Q: What does PET-OMAD-S (machine-learned potential) give for HfTi2PtAu2Al3 in Amm2?
A: The shear modulus (Hill average) is 59.99 GPa, the Young's modulus (Hill average) is 157.8 GPa, the highest zone-centre vibration of the computed cell is 363.1 cm⁻¹, the Poisson's ratio (Hill average) is 0.315, the longitudinal speed of sound in a polycrystal is 4.625 km/s and the transverse speed of sound in a polycrystal is 2.403 km/s.

Task: estimate the PET-MAD-S 1.6 (machine-learned potential) result for Al3Ga2NP4 in Imm2, No. 44.
Answer: shear modulus (Hill average) 57.86 GPa, Young's modulus (Hill average) 143.2 GPa, highest zone-centre vibration of the computed cell 572.2 cm⁻¹, energy of mixing from Ga5NP4 and Al5NP4 in the Imm2 structure 24.47 meV/atom, Poisson's ratio (Hill average) 0.238 and Vickers hardness (empirical estimate) 8.736 GPa

Task: estimate the PET-OMat-S (machine-learned potential) result for Sc2ZrTaNi8Ga4 in Imm2, No. 44.
Answer: shear modulus (Hill average) 61.28 GPa, Young's modulus (Hill average) 160.9 GPa, highest zone-centre vibration of the computed cell 271.6 cm⁻¹, energy of mixing from ScZrNi4Ga2 and ScTaNi4Ga2 in the P-6m2 structure 0.587 meV/atom, Poisson's ratio (Hill average) 0.313 and longitudinal speed of sound in a polycrystal 5.296 km/s

Q: What does GGA-PBEsol give for SrFe2O6 in P-31m?
A: The shear modulus (Hill average) is 46.43 GPa, the Young's modulus (Hill average) is 122.5 GPa, the elastic constant C11 is 213.2 GPa, the elastic constant C12 is 98.00 GPa, the elastic constant C13 is 72.70 GPa and the elastic constant C33 is 138.1 GPa.

Q: What does PET-OMAD-S (machine-learned potential) give for Sc5GeSe5 in C2/m, No. 12?
A: The shear modulus (Hill average) is 42.45 GPa, the Young's modulus (Hill average) is 104.9 GPa, the Poisson's ratio (Hill average) is 0.236, the longitudinal speed of sound in a polycrystal is 5.008 km/s, the transverse speed of sound in a polycrystal is 2.945 km/s and the elastic Debye temperature is 350.3 K.

Task: estimate the GGA-PBEsol result for KNaAsH in P3m1, No. 156.
Answer: shear modulus (Hill average) 8.74 GPa, Young's modulus (Hill average) 22.43 GPa, elastic constant C11 42.94 GPa, elastic constant C12 16.80 GPa, elastic constant C13 3.51 GPa and elastic constant C33 28.61 GPa

Q: What does MACE-MPA-0 (machine-learned potential) give for Mg4In3 in Immm?
A: The shear modulus (Hill average) is 11.93 GPa, the Young's modulus (Hill average) is 32.35 GPa, the Poisson's ratio (Hill average) is 0.355, the longitudinal speed of sound in a polycrystal is 3.450 km/s, the transverse speed of sound in a polycrystal is 1.636 km/s and the elastic Debye temperature is 191.3 K.

Task: estimate the PET-OMat-S (machine-learned potential) result for PtCo2NiGe4 in Pm.
Answer: shear modulus (Hill average) 57.52 GPa, Young's modulus (Hill average) 152.4 GPa, highest zone-centre vibration of the computed cell 281.2 cm⁻¹, energy of mixing from PtNi3Ge4 and PtCo3Ge4 in the Pm structure 2.748 meV/atom, Poisson's ratio (Hill average) 0.324 and longitudinal speed of sound in a polycrystal 4.794 km/s

Q: What does GGA-PBEsol give for AgHg2AlTe4 in I-42m, No. 121?
A: The shear modulus (Hill average) is 15.81 GPa, the Young's modulus (Hill average) is 42.51 GPa, the elastic constant C11 is 59.20 GPa, the elastic constant C12 is 39.13 GPa, the elastic constant C13 is 39.41 GPa and the elastic constant C33 is 56.46 GPa.

Task: estimate the PET-MAD-S 1.6+D3(BJ) (machine-learned potential) result for AuGaS2 in Cc, No. 9.
Answer: shear modulus (Hill average) 18.83 GPa, Young's modulus (Hill average) 48.18 GPa, Poisson's ratio (Hill average) 0.279, longitudinal speed of sound in a polycrystal 3.070 km/s, transverse speed of sound in a polycrystal 1.699 km/s and elastic Debye temperature 204.1 K

Task: estimate the vdW-DF-cx result for SrHOI in C2/m, No. 12.
Answer: shear modulus (Hill average) 7.37 GPa, Young's modulus (Hill average) 20.14 GPa and Poisson's ratio (Hill average) 0.366

Task: estimate the MACE-MPA-0 (machine-learned potential) result for Cs2GeCl5Br in I4mm, No. 107.
Answer: shear modulus (Hill average) 4.68 GPa, Young's modulus (Hill average) 11.28 GPa, elastic constant C11 12.90 GPa, elastic constant C12 2.71 GPa, elastic constant C13 3.06 GPa and elastic constant C33 13.87 GPa